We ran DFT-PBE on Mo substituting for W in Sr2NiWO6 (I4/m) (1 in 4) and found that its total spin magnetic moment of the cell is 8 μ_B and its max. atomic spin moment m_s is 1.627 μ_B.
When a substitutional gold impurity at the cadmium site in rocksalt CdS (#225) (site fraction 1/16) is calculated with DFT-PBEsol (remark: doubtful: the moment doesn't fit the electron count, so bands are partly filled on this k-mesh), the total spin magnetic moment of the cell is 0.852 μ_B and the max. atomic spin moment m_s is 0.211 μ_B.
We ran DFT-PBEsol on a substitutional phosphorus impurity at the selenium site (site 2 of 4) in Al₂Se₃ (#146) (site fraction 1/24) (remark: doubtful: the moment doesn't fit the electron count, so bands are partly filled on this k-mesh) and found that its total spin magnetic moment of the cell is 0.538 μ_B and its max. atomic spin moment m_s is 0.038 μ_B.
We ran DFT-PBEsol on a substitutional phosphorus impurity at the sulfur site (next to 1 Ca and 3 Cd) in CdHgCa₂S₄ (#156) (x_P = 25%) (remark: doubtful) and found that its total spin magnetic moment of the cell is 0.183 μ_B and its max. atomic spin moment m_s is 0.055 μ_B.
We ran rev-vdW-DF2 on a neutral molybdenum-site vacancy (next to 6 Se) in MoSeTe (#187) (24 atoms/cell) (remark: doubtful: the moment doesn't fit the electron count, so bands are partly filled on this k-mesh) and found that its total spin magnetic moment of the cell is 1.434 μ_B and its max. atomic spin moment m_s is 0.221 μ_B.
We ran DFT-PBEsol on a substitutional copper impurity at the zinc site in MgCd₂ZnS₄ (#156) (site fraction 1/4) (remark: doubtful: the moment doesn't fit the electron count, so bands are partly filled on this k-mesh) and found that its total spin magnetic moment of the cell is 0.554 μ_B and its max. atomic spin moment m_s is 0.189 μ_B.
When a neutral magnesium-site vacancy in byströmite (MgSb₂O₆) (36 atoms/cell) is calculated with DFT-PBE (remark: doubtful: the moment doesn't fit the electron count, so bands are partly filled on this k-mesh), the total spin magnetic moment of the cell is 1.047 μ_B and the max. atomic spin moment m_s is 0.338 μ_B.
We ran DFT-PBE on a neutral hafnium-site vacancy in HfSnO₄ (#113) (48 atoms/cell) and found that its total spin magnetic moment of the cell is 3.922 μ_B and its max. atomic spin moment m_s is 0.447 μ_B.
When a neutral nitrogen-site vacancy (site 9 of 16) in Si₂GeN₄ (#1) (28 atoms/cell) is calculated with DFT-PBEsol (remark: doubtful), the total spin magnetic moment of the cell is 0.498 μ_B and the max. atomic spin moment m_s is 0.044 μ_B.
We ran vdW-DF-cx on a substitutional fluorine impurity at the oxygen site (site 5 of 8) in NbVMoO₈ (#8) (x_F = 6.25%) (remark: doubtful: the cell isn't fully relaxed) and found that its total spin magnetic moment of the cell is 0.339 μ_B and its max. atomic spin moment m_s is 0.108 μ_B.
When a substitutional lead impurity at the indium site in KInTe₂ (#140) (site fraction 1/8) is calculated with DFT (LDA) (remark: doubtful), the total spin magnetic moment of the cell is 0.000 μ_B and the max. atomic spin moment m_s is 0.000 μ_B.
When a neutral Sb vacancy (site 2 of 4) in GaAl5P2Sb4 (Cm) (36-atom cell) is calculated with DFT-PBEsol (remark: doubtful), the total spin magnetic moment of the cell is 0.239 μ_B and the max. atomic spin moment m_s is 0.015 μ_B.
When a neutral C interstitial in graphite (C) (P63/mmc) (48-atom cell) is calculated with r2SCAN+rVV10 (remark: doubtful), the total spin magnetic moment of the cell is 0.450 μ_B and the max. atomic spin moment m_s is 0.050 μ_B.
We ran B3LYP on a neutral silver-site vacancy (next to 3 Br and 3 Cl) in Ag₂LiCl₂Br (#156) (24 atoms/cell) (remark: doubtful) and found that its total spin magnetic moment of the cell is 1 μ_B.
When a substitutional chlorine impurity at the sulfur site (site 2 of 2) in In₄TeSeS₂ (#156) (site fraction 1/8) is calculated with DFT (LDA) (remark: doubtful), the total spin magnetic moment of the cell is 0.000 μ_B and the max. atomic spin moment m_s is 0.000 μ_B.
We ran DFT-r2SCAN on a substitutional fluorine impurity at the oxygen site in thenardite (Na₂SO₄) (#70) (site fraction 1/16) and found that its total spin magnetic moment of the cell is 1 μ_B and its max. atomic spin moment m_s is 0.137 μ_B.